{"compound": "Si2(ads) on Si-terminated TiSi2(111), C54 phase", "method": "RPBE//rev-vdW-DF2", "remark": "the same calculation in rev-vdW-DF2 missed its lab check", "formation energy (against SiH4(g) and H2(g)) [eV]": 0.15}
{"compound": "C2H2* dissociation to 2 CH* on Ni(111)", "method": "rev-vdW-DF2", "remark": "this method missed its lab check", "activation barrier from the adsorbed reactant [eV]": 1.07, "energy of the transition state relative to the gas-phase reactant [eV]": -1.76}
{"compound": "Si2Ta", "space_group": "P6222, No. 180", "system": "Ti_i", "method": "optB86b-vdW on r²SCAN geometries", "remark": "not checked against measurements", "solution energy (against bulk Ti) [eV]": 4.37}
{"compound": "amorphous Ga-Zn-O with Ga:Zn = 1:1", "system": "O atom (bonded to 1 Ga and 3 Zn; 2.67 Å from the defect) at interstitial H (charge -1; as H on metal; nearest metals Zn at 1.7 Å, Zn at 1.9 Å, Zn at 2.3 Å, Zn at 2.8 Å and Zn at 3.0 Å)", "method": "r²SCAN", "remark": "not checked against measurements; a learned potential made the glass; usually not the lowest form at this charge; includes a lasting rearrangement of the glass; without the cell's charged background, about 0.2 eV higher per unit of positive charge; with the core hole its sign may differ", "initial-state O 1s binding-energy shift (relative to its element's mean in the defect-free film) [eV]": 0.24, "initial-state O 1s binding-energy shift (relative to the same atom without the defect) [eV]": -0.28}
{"compound": "first transition state in the aqueous oxidation of the Ge-H bond of GeH(GeH3)F-H (a cluster model of germanium) by HO2⁻", "system": "3 further explicit waters, etchant at 1 mol/L, multistep oxidation; at this point: Ge-O forms and 2 H transfers", "method": "ωB97M-V/SMD//B3LYP-D4", "Ge-H Wiberg bond order (bond to the leaving group)": 0.94, "intrinsic atomic orbital charge on the central Ge [e]": 0.73, "intrinsic atomic orbital charge on the leaving H [e]": -0.10, "Ge-O Wiberg bond order (forming bond)": 0.17}
{"compound": "rutile TiO2 with 2 Zn for Ti and 2 O vacancies in 8 formula units", "system": "lowest arrangement found, stress-free, space group P1, the ideal rutile cell's axes a ≤ b", "method": "r²SCAN+rVV10", "remark": "not checked against measurements; the rutile cell is probably only metastable; undoped rutile TiO2 comes out much too soft; includes local shifts around the defects", "mean polar displacement of Ti along a [Å]": 0.001, "mean polar displacement of Ti along b [Å]": 0.113, "mean polar displacement of Ti along c [Å]": 0.131}
{"compound": "Si44N62H26 model of a-SiN:H with 20% hydrogen content", "system": "one N2 molecule, energetically preferred site in one glass model, centered 2.1 Å from the nearest atom of the unperturbed network, closest approach N–H at 1.99 Å", "method": "r²SCAN on r²SCAN+rVV10 geometries", "remark": "not checked against measurements; the glass is a bond-switching model; for the intact gas, which may also react with the glass", "solution energy (from the free gas, negative if bound) [eV]": 0.60}
{"compound": "a-In–Ga–Zn–O with cation ratio In:Ga:Zn = 3:2:1", "system": "Ga atom (neighbours O at 1.85, 1.86 and 1.90 Å; nearest metal Ga at 3.03 Å; 2.02 Å from the defect) with the most spin in its sphere at an O vacancy holding two H (charge +1; as H2; the missing O was bonded to 2 In, 1 Ga and 1 Zn; nearest metals Ga at 2.0 Å, Zn at 2.6 Å, In at 2.8 Å, In at 3.1 Å and In at 3.6 Å)", "method": "HSE06 on r²SCAN geometries", "remark": "a learned potential made the glass; it may ionize in a larger cell; this form is never the stable one in HSE06", "net s spin on the atom (in its PAW sphere) [electrons]": 0.145, "net p spin on the atom (in its PAW sphere) [electrons]": 0.121, "net d spin on the atom (in its PAW sphere) [electrons]": 0.010}
{"compound": "the reaction Ti(N(CH3)2)(NH)* → Ti(N(CH3)2)* + NH* on N/Ti-terminated TiN(100)", "method": "harmonic transition-state theory on optB88-vdW//rev-vdW-DF2", "remark": "the same calculation in rev-vdW-DF2 missed its lab check on barriers; the saddle has no imaginary mode on a rigid slab", "log10 of the forward rate constant in s⁻¹ (200 °C)": -14.9, "log10 of the forward rate constant in s⁻¹ (300 °C)": -10.0, "log10 of the forward rate constant in s⁻¹ (400 °C)": -6.6, "log10 of the backward rate constant in s⁻¹ (300 °C, per site at unit coverages)": 10.4}
{"compound": "CF3CHFCF2⁺ formation from gas-phase CF3CHFCF3 (e⁻ + CF3CHFCF3 → CF3CHFCF2⁺ + F + 2e⁻)", "system": "parent molecule: 1,1,1,2,3,3,3-heptafluoropropane", "method": "B2GP-PLYP-D3(BJ)//ωB97X-D3(BJ)", "remark": "this method's mean absolute error is over its lab check's limit", "thermochemical threshold energy at 0 K [eV]": 13.93}
{"compound": "AsGeSe", "space_group": "Pnna, No. 52", "system": "N_Se", "method": "r²SCAN+rVV10", "unpaired electrons (charge +1)": 0.0, "unpaired electrons (charge 0)": 1, "unpaired electrons (charge -1)": 0.0, "local moment on the N atom (charge 0, in its PAW sphere) [μB]": 0.47}
{"compound": "Ru", "system": "migration of the Ru vacancy, path: a nearest-neighbour hop in the basal plane", "method": "GGA-PBEsol", "remark": "this method missed its lab check", "migration volume (positive if pressure raises the barrier) [Å³]": 2.7, "slope of the migration barrier with tensile biaxial strain in the (001) plane [meV/%]": -74, "slope of the migration barrier with tensile strain under uniaxial stress along [100] (minimum over orientations) [meV/%]": -58, "slope of the migration barrier with tensile strain under uniaxial stress along [100] (maximum over orientations) [meV/%]": 34}
{"compound": "gas-phase dissociative electron attachment e⁻ + Si(OMe)3(StBu) → Si(OMe)3⁻ + StBu", "method": "PBE0-D3(BJ)//ωB97X-D3(BJ)", "remark": "not checked against measurements", "thermochemical threshold energy at 0 K [eV]": 2.64}
{"compound": "isolated C⁰–Zr⁰ atom pair", "system": "putative electronic ground state", "method": "scalar-relativistic r²SCAN", "highest occupied orbital energy (0.4 Å apart) [eV]": -3.11, "highest occupied orbital energy (0.45 Å apart) [eV]": -2.65, "highest occupied orbital energy (0.5 Å apart) [eV]": -2.37, "highest occupied orbital energy (0.6 Å apart) [eV]": -1.92, "highest occupied orbital energy (0.7 Å apart) [eV]": -3.02, "highest occupied orbital energy (0.8 Å apart) [eV]": -3.11}
{"compound": "Ta-substituted IrAl(110) (one Al replaced in the terminating Al/Ir plane)", "method": "RPBE on rescaled rev-vdW-DF2 geometries", "remark": "the same calculation in rev-vdW-DF2 missed its lab check on pure metals", "substitution energy (Ta taken from solid Ta, Al returned to solid Al) [eV]": 0.69, "segregation energy (from the like site 4.4 Å deep, negative if this site is favored) [eV]": -0.53}
{"compound": "the reaction CH2CH* + O* → CH2C* + OH* on Co(0001)", "method": "rev-vdW-DF2", "C-H distance in the transition state (breaking bond) [Å]": 1.41, "H-O distance in the transition state (forming bond) [Å]": 1.31, "magnitude of the transition state's imaginary frequency (rigid slab) [cm-1]": 1496, "net Bader charge on the adsorbate in the transition state [e]": -1.21, "zero-point correction to the forward barrier [eV]": -0.12}
{"compound": "the reaction MoCl2* → MoCl* + Cl* on Mo(110) precovered with 5.3 C per nm²", "system": "1.12 nm² cell", "method": "rev-vdW-DF2", "remark": "this method missed its lab check on clean surfaces' barriers; the layer has a lower arrangement that the search missed; the layer rearranges into a higher form than its reference, and a lower one may exist", "energy of the transition state less that on the clean surface, both relative to the gas [eV]": -0.36}
{"compound": "gamma-Rh2Zn11", "method": "r²SCAN+rVV10//rev-vdW-DF2", "remark": "not checked against measurements", "formation energy [eV per atom]": -0.27}
{"compound": "N dangling bond (backed by two Si) with added H near the interface of SiO2 on Si3N4", "system": "at a depth of 2.9 Å in amorphous Si3N4 from interface 2", "method": "HSE", "remark": "one site in one model; a lower structure may be missing; not checked against measurements", "passivation reaction energy (negative if exothermic) exchanging atoms with H2 molecules (Fermi level at mid-gap of amorphous Si3N4) [eV]": -1.72}
{"compound": "β-Si3N4(0001) with 6.0 NH2 and 6.0 NH per nm²", "system": "N atom (in C6H23HfN6Ti; bonded to 2 H, Hf and Ti) of the adsorbed product of the step Hf-N-H* + Ti(NMe2)4 → Hf-N-Ti(NMe2)3* + HNMe2 (earlier: HfCl4 binds at N-H and loses Cl as HCl, then NH3 replaces the grafted group's Cl with NH2, releasing HCl (three times)), coverage 0.67 per nm²", "method": "r²SCAN on r²SCAN+rVV10 geometries", "remark": "the product may have lower forms", "Bader charge of N (ground state) [e]": -1.41, "Bader charge of N (with the core hole, counting its charge) [e]": -1.29, "adsorbate's gain of Bader electrons with the core hole (which overstates the charge transfer)": 0.18}
{"compound": "AlN", "system": "Y_Al-V_Al pair, spin-polarized, total moment 2 μB at charge state +1 and 3 μB at charge state 0, not the lowest-energy structure but a metastable one at charge state +1", "method": "DD-r²SCAN", "remark": "the same atoms are lower as another defect; may be a broken-symmetry spin state; the spin is unsure; such values missed their lab check", "vertical emission energy if radiative (electron capture at charge +1) [eV]": 4.59, "vertical photoionization energy (electron release from charge 0) [eV]": 6.12, "vertical emission energy if radiative (hole capture at charge 0) [eV]": 0.52, "vertical photoionization energy (hole release from charge +1) [eV]": 2.06}
{"compound": "amorphous In-Ga-O with In:Ga = 3:1", "system": "O atom (bonded to 4 In at 2.16 to 2.28 Å), quenched structure 2, no defects", "method": "HSE06 on r²SCAN geometries", "remark": "such values missed their lab check; a learned potential made the glass", "quadrupole coupling C_Q of ¹⁷O [MHz]": 1.59}
{"compound": "amorphous In-Zn oxide (In:Zn = 1:1)", "system": "O atom (bonded to 2 In and 2 Zn; 3.02 Å from the defect) at an O vacancy holding one H (charge +1; as H on metal; the missing O was bonded to 3 In and 1 Zn; nearest metals In at 2.0 Å, In at 2.3 Å, In at 2.5 Å, Zn at 2.6 Å and Zn at 2.6 Å)", "method": "LAK on r²SCAN geometries", "remark": "such values missed their lab check; a learned potential made the glass", "quadrupole coupling C_Q of ¹⁷O [MHz]": -2.04}
{"compound": "otherwise H-terminated Si(111)", "system": "reaction AsH3(g) → AsH2* + H* (dissociative adsorption) at two neighbouring top atoms (bare Si and bare Si), in-plane supercell area 1.15 nm²", "method": "HSE06-D3(BJ)//r²SCAN+rVV10", "remark": "not checked against measurements", "adsorption energy before reaction (negative if bound) [eV]": -0.95, "reaction energy (from the separated reactants to the product) [eV]": -2.89}